Simulation summary

| compound | system | theory | remark | result |
|---|---|---|---|---|
| subsurface H_i in Ru(10-10) | energetically most favourable site 2.15–4.3 Å into the slab, at 1.4 H atoms per square nanometre | rev-vdW-DF2 | - | frozen-host frequency of the lowest-lying of the three vibrational modes of the hydrogen atom 807 cm-1; middle of three vibrational eigenfrequencies with only the H atom free to move 929 cm-1; H local vibrational mode (LVM) frequency, highest of three, host frozen 948 cm-1 |
| adatom of hydrogen on the CoSi(100) surface terminated by a mixed cobalt–silicon layer | weakest-bound H at 10.3 atoms/nm² (8/cell), most stable site, others still adsorbed | rev-vdW-DF2 | metastable, as a structure with two adatoms bonded lies lower | frozen-host frequency of the lowest-lying of the three vibrational modes of the hydrogen atom 299 cm-1; middle of three vibrational eigenfrequencies with only the H atom free to move 527 cm-1; H local vibrational mode (LVM) frequency, highest of three, host frozen 1958 cm-1 |
| H in-diffusion saddle point at the (110)-oriented Rh surface | H coverage 1.6 atoms/nm², between the most stable subsurface sites at depths of up to 2.15 Å and 2.15–4.3 Å | rev-vdW-DF2 | - | wavenumber ν̃ of the lower of two localised H modes across the path in a static lattice 1571 cm-1; ν_⊥(H) (higher of two modes perpendicular to the path, fixed host) 1596 cm-1 |
| H in a subsurface interstitial site of stepped Mo(321) | 1.8 H/nm², most stable site at depth ≤ 2.15 Å | rev-vdW-DF2 | - | frozen-host frequency of the lowest-lying of the three vibrational modes of the hydrogen atom 1009 cm-1; middle of three vibrational eigenfrequencies with only the H atom free to move 1370 cm-1; H local vibrational mode (LVM) frequency, highest of three, host frozen 1494 cm-1 |
| H in a subsurface interstitial site of stepped Ir(211) | H adlayer at 9.6 at./nm² (7 at./cell), most weakly held atom buried at its energetically preferred site 2.15–4.3 Å down, rest of the layer still on the surface | rev-vdW-DF2 | - | frozen-host frequency of the lowest-lying of the three vibrational modes of the hydrogen atom 331 cm-1; middle of three vibrational eigenfrequencies with only the H atom free to move 353 cm-1; H local vibrational mode (LVM) frequency, highest of three, host frozen 612 cm-1 |
| one hydrogen atom introduced into the amorphous MoN structure | in one cell, at the most stable site, with nearby atoms N 1.03, Mo 2.48, N 2.61 Å away | r2SCAN | a learned potential made the glass | H vib. freq. (lowest of 3, fixed host) 752 cm-1; rigid-host ν_vib(H) for the middle of the three modes 857 cm-1; ν_max of the three H modes (host fixed) 3211 cm-1 |
| subsurface interstitial H under the Al/Ni-terminated NiAl(110) surface | 1.4 H atoms/nm², most stable site up to 2.15 Å deep | rev-vdW-DF2 | - | frozen-host frequency of the lowest-lying of the three vibrational modes of the hydrogen atom 610 cm-1; middle of three vibrational eigenfrequencies with only the H atom free to move 663 cm-1; H local vibrational mode (LVM) frequency, highest of three, host frozen 1624 cm-1 |
| subsurface H interstitial at the Al-terminated Al3Ti(110) surface | energetically most favourable site 2.15–4.3 Å into the slab, at 1.4 H atoms per square nanometre | rev-vdW-DF2 | - | frozen-host frequency of the lowest-lying of the three vibrational modes of the hydrogen atom 510 cm-1; middle of three vibrational eigenfrequencies with only the H atom free to move 666 cm-1; H local vibrational mode (LVM) frequency, highest of three, host frozen 1477 cm-1 |
| an extra H atom in amorphous Ti35Si22N43 | in one cell, at the most stable site, with nearby atoms Ti 1.84, Ti 1.84, Ti 1.93 Å away | r2SCAN | a learned potential made the glass | H vib. freq. (lowest of 3, fixed host) 809 cm-1; rigid-host ν_vib(H) for the middle of the three modes 1274 cm-1; ν_max of the three H modes (host fixed) 1536 cm-1 |
| subsurface H_i in Cu(100) | 1.7 H/nm², most stable site at depth ≤ 2.15 Å | rev-vdW-DF2 | - | frozen-host frequency of the lowest-lying of the three vibrational modes of the hydrogen atom 663 cm-1; middle of three vibrational eigenfrequencies with only the H atom free to move 669 cm-1; H local vibrational mode (LVM) frequency, highest of three, host frozen 782 cm-1 |
| H incorporated interstitially just under the mixed Al–Rh termination of RhAl(110) | energetically most favourable site 2.15–4.3 Å into the slab, at 1.3 H atoms per square nanometre | rev-vdW-DF2 | - | frozen-host frequency of the lowest-lying of the three vibrational modes of the hydrogen atom 643 cm-1; middle of three vibrational eigenfrequencies with only the H atom free to move 756 cm-1; H local vibrational mode (LVM) frequency, highest of three, host frozen 1975 cm-1 |
| H penetration TS at RuAl(100) (Al-terminated) | the most weakly bound atom of an adsorbed layer of 9.8 H atoms/nm² (7 per cell), with the others left on the surface, between its most stable site up to 2.15 Å deep and that 2.15 to 4.3 Å deep | rev-vdW-DF2 | - | wavenumber ν̃ of the lower of two localised H modes across the path in a static lattice 1436 cm-1; ν_⊥(H) (higher of two modes perpendicular to the path, fixed host) 1936 cm-1 |
| H in-diffusion saddle point at the (111)-oriented Al surface | H coverage 2.0 atoms/nm², between the most stable subsurface sites at depths of up to 2.15 Å and 2.15–4.3 Å | rev-vdW-DF2 | - | wavenumber ν̃ of the lower of two localised H modes across the path in a static lattice 1061 cm-1; ν_⊥(H) (higher of two modes perpendicular to the path, fixed host) 1073 cm-1 |
| the transition state for diffusion of H into the Si-terminated IrSi(011) surface | axes b < a < c, the most weakly bound atom of an adsorbed layer of 10.2 H atoms/nm² (8 per cell), with the others left on the surface, between its most stable site on the surface and that up to 2.15 Å deep | rev-vdW-DF2 | - | wavenumber ν̃ of the lower of two localised H modes across the path in a static lattice 1390 cm-1; ν_⊥(H) (higher of two modes perpendicular to the path, fixed host) 1684 cm-1 |
| transition-state structure for H diffusing into NiSi(111) (Ni/Si termination) | axes b < a < c, 1.3 H atoms/nm², between its most stable site on the surface and that up to 2.15 Å deep | rev-vdW-DF2 | - | wavenumber ν̃ of the lower of two localised H modes across the path in a static lattice 873 cm-1; ν_⊥(H) (higher of two modes perpendicular to the path, fixed host) 1631 cm-1 |
| one hydrogen atom introduced into the amorphous TiN structure | single supercell, lowest-energy position, d(Ti) = 1.85, 1.90, 1.91 Å | r2SCAN | a learned potential made the glass | H vib. freq. (lowest of 3, fixed host) 1097 cm-1; rigid-host ν_vib(H) for the middle of the three modes 1250 cm-1; ν_max of the three H modes (host fixed) 1491 cm-1 |
| the transition state for diffusion of H into the Pt(111) surface | the most weakly bound atom of an adsorbed layer of 14.8 H atoms/nm² (7 per cell), with the others left on the surface, between its most stable site up to 2.15 Å deep and that 2.15 to 4.3 Å deep | rev-vdW-DF2 | - | wavenumber ν̃ of the lower of two localised H modes across the path in a static lattice 1356 cm-1; ν_⊥(H) (higher of two modes perpendicular to the path, fixed host) 1361 cm-1 |
| one hydrogen atom introduced into the amorphous Ir45Ta55 structure | single supercell, lowest-energy position, d(Ta) = 1.95, 1.95, 1.98 Å | r2SCAN | a learned potential made the glass | H vib. freq. (lowest of 3, fixed host) 995 cm-1; rigid-host ν_vib(H) for the middle of the three modes 1182 cm-1; ν_max of the three H modes (host fixed) 1357 cm-1 |
| one hydrogen atom introduced into the amorphous Ru50Ta50 structure | single cell, lowest-energy site, Ta neighbors at 1.96, 1.96, 1.98 and 1.98 Å | r2SCAN | a learned potential made the glass | H vib. freq. (lowest of 3, fixed host) 1089 cm-1; rigid-host ν_vib(H) for the middle of the three modes 1270 cm-1; ν_max of the three H modes (host fixed) 1327 cm-1 |
| subsurface interstitial H under the Si-terminated C54-TiSi2(111) surface | axes a < b < c, 1.5 H atoms/nm², most stable site 2.15 to 4.3 Å deep | rev-vdW-DF2 | the clean surface is partly reconstructed | frozen-host frequency of the lowest-lying of the three vibrational modes of the hydrogen atom 750 cm-1; middle of three vibrational eigenfrequencies with only the H atom free to move 943 cm-1; H local vibrational mode (LVM) frequency, highest of three, host frozen 1367 cm-1 |
| transition state for diffusion of H into the Si-terminated tetragonal WSi2(112) surface | the most weakly bound atom of an adsorbed layer of 9.7 H atoms/nm² (8 per cell), with the others left on the surface, between its most stable site up to 2.15 Å deep and that 2.15 to 4.3 Å deep | rev-vdW-DF2 | - | wavenumber ν̃ of the lower of two localised H modes across the path in a static lattice 975 cm-1; ν_⊥(H) (higher of two modes perpendicular to the path, fixed host) 1753 cm-1 |
| H in-diffusion saddle point at the (110)-oriented W surface | adsorbed hydrogen at 15.8 atoms per nm² (9 per cell), only the most loosely bound atom going subsurface, between its most favorable sites on the surface and at most 2.15 Å below it | rev-vdW-DF2 | rough, as the saddle is mainly a motion of other atoms; the saddle leads to a state with another adatom moved | wavenumber ν̃ of the lower of two localised H modes across the path in a static lattice 1194 cm-1; ν_⊥(H) (higher of two modes perpendicular to the path, fixed host) 1699 cm-1 |
| one hydrogen atom introduced into the amorphous Cu50Zr50 structure | single cell, lowest-energy site, Zr neighbors at 2.04, 2.08, 2.11 and 2.11 Å | r2SCAN | a learned potential made the glass | H vib. freq. (lowest of 3, fixed host) 1037 cm-1; rigid-host ν_vib(H) for the middle of the three modes 1106 cm-1; ν_max of the three H modes (host fixed) 1243 cm-1 |
| one hydrogen atom introduced into the amorphous Pd78Cu6Si16 structure | single cell, lowest-energy site, Pd neighbors at 1.81, 1.81, 1.87 and 1.87 Å | r2SCAN | a learned potential made the glass | H vib. freq. (lowest of 3, fixed host) 640 cm-1; rigid-host ν_vib(H) for the middle of the three modes 744 cm-1; ν_max of the three H modes (host fixed) 924 cm-1 |
| one hydrogen atom introduced into the amorphous Ti42Si8N50 structure | single supercell, lowest-energy position, d(Ti) = 1.91, 1.94, 2.16 Å | r2SCAN | a learned potential made the glass | H vib. freq. (lowest of 3, fixed host) 717 cm-1; rigid-host ν_vib(H) for the middle of the three modes 1083 cm-1; ν_max of the three H modes (host fixed) 1255 cm-1 |
| subsurface H interstitial at the Al-terminated θ-CuAl2(001) surface | H adlayer at 9.6 at./nm² (7 at./cell), most weakly held atom buried at its energetically preferred site 2.15–5 Å down, rest of the layer still on the surface | rev-vdW-DF2 | - | frozen-host frequency of the lowest-lying of the three vibrational modes of the hydrogen atom 186 cm-1; middle of three vibrational eigenfrequencies with only the H atom free to move 475 cm-1; H local vibrational mode (LVM) frequency, highest of three, host frozen 2011 cm-1 |
| the transition state for diffusion of H into the Nb(110) surface | 1.6 H atoms/nm², between its most stable site up to 2.15 Å deep and that 2.15 to 4.3 Å deep | rev-vdW-DF2 | - | wavenumber ν̃ of the lower of two localised H modes across the path in a static lattice 1241 cm-1; ν_⊥(H) (higher of two modes perpendicular to the path, fixed host) 1941 cm-1 |
| atomic hydrogen adsorbed on the silicon-terminated (111) surface of CoSi2 | 2.0 × 10¹⁴ H atoms/cm², lowest-energy position | rev-vdW-DF2 | - | frozen-host frequency of the lowest-lying of the three vibrational modes of the hydrogen atom 480 cm-1; middle of three vibrational eigenfrequencies with only the H atom free to move 888 cm-1; H local vibrational mode (LVM) frequency, highest of three, host frozen 1493 cm-1 |
| one hydrogen atom introduced into the amorphous Ti35Al15N50 structure | single cell, lowest-energy site, Ti neighbors at 1.86, 1.89, 1.89 and 1.94 Å | r2SCAN | a learned potential made the glass | H vib. freq. (lowest of 3, fixed host) 1182 cm-1; rigid-host ν_vib(H) for the middle of the three modes 1218 cm-1; ν_max of the three H modes (host fixed) 1462 cm-1 |